Computed values

When a Ta substitutional on Ni in nickel aluminum oxide (NiAl2O4) [I41/amd, No. 141] (sublattice concentration 1/4) is calculated with PBEsol+DMFT, the maximum PM-phase persistent d-shell moment is 1.947 μ_B and the largest instantaneous d-shell moment m_inst is 1.967 μ_B.
When an ultrathin sheet of YFBr2 [Immm, No. 71] (3-layer) is calculated with HSE06+D3, the computed energy gap is 5.0 eV.
When CrRh2 [I41/amd, No. 141] is calculated with vdW-DF, the mean density of states in a window of roughly ±0.4 eV centred on E_F is 1.007 states/eV per atom, the electron spin polarization in an energy window around E_F is 33.23 % and the maximum local spin moment is 1.869 μ_B.
We ran DFT-PBEsol on a (10-10) slab of Ru3PtGa4 [R-3m, No. 166] (6.1 Å thick) and found that its work function is 4.7 eV.
When an In substitutional on Mg (11-fold site) in BaMg6Ag4 [P-6m2, No. 187] (sublattice concentration 1/18) is calculated with r2SCAN+SOC, the mean density of states in a window of roughly ±0.4 eV centred on E_F is 0.499 states/eV per atom.
When a neutral Sc-on-La antisite defect in LaScZn4 [F-43m, No. 216] (relative to the pure elements, supercell of 24 atoms) is calculated with rev-vdW-DF2 (remark: doubtful: it includes the strain energy of another functional's geometry), the E_form is -0.2 eV.
When a Ge substitutional on Ga (site 2 of 8) in ordered GaSe0.625S0.375 [P3m1, No. 156] (sublattice concentration 1/24) is calculated with MACE-MPA-0 (machine-learned potential) (remark: doubtful: it includes the strain energy of another functional's geometry), the substitution energy E_sub is 1.3 eV.
We ran r2SCAN+rVV10 on ScCoTiSi2 [C2/m, No. 12] and found that its mean density of states in a window of roughly ±0.2 eV centred on E_F is 0.517 states/eV per atom.